Computed values

ωB97X-D3(BJ) gives gaseous NbO(OH)3⁺ (doublet, cation of: trihydroxooxoniobium) a minimum Nb–O distance between central atom and ligand of 1.811 Å, a longest Nb(center)–O(ligand) distance of 1.891 Å, an O-Nb-O bond angle (min.) of 105 degrees and a max. bond angle O-Nb-O of 115 degrees. r2SCAN+rVV10 predicts that 1L-NbOBr2 in the NbOI2-type phase (at +4% biaxial strain, uniform polarization reversal at fixed lattice, at the transition state) (remark: not checked against measurements) has a shortest Nb-O bond distance (Nb coordination number 6) of 1.78 Å, a longest Nb-O distance for 6-coordinate Nb of 2.25 Å, a shortest Nb-Br bond distance (Nb coordination number 6) of 2.59 Å and a longest Nb-Br distance for 6-coordinate Nb of 2.71 Å. PBE0-D3(BJ) predicts that gaseous NbO(OMe)3 has a shortest center-to-ligand Nb-O distance of 1.699 Å, a longest Nb-O bond length, centre to ligand of 1.890 Å, an IAO partial charge of the central Nb atom of 1.72 e and a q_Bader(Nb), central atom of 2.72 e. r2SCAN+rVV10 predicts that 1L-NbOCl2 in the NbOI2-type phase (at +2% strain along the metal-oxygen chain axis with the other axis held, uniform polarization reversal at fixed lattice, at the transition state) (remark: not checked against measurements) has a shortest Nb-O bond distance (Nb coordination number 6) of 1.79 Å, a longest Nb-O distance for 6-coordinate Nb of 2.15 Å, a shortest Nb-Cl bond distance (Nb coordination number 6) of 2.44 Å and a longest Nb-Cl distance for 6-coordinate Nb of 2.52 Å. ωB97X-D3(BJ) predicts that gaseous NbO(OMe)2⁻ (singlet, anion of: dimethoxooxoniobium) has a minimum Nb–O distance between central atom and ligand of 1.729 Å, a longest Nb(center)–O(ligand) distance of 1.946 Å, an O-Nb-O bond angle (min.) of 117 degrees and a max. bond angle O-Nb-O of 126 degrees.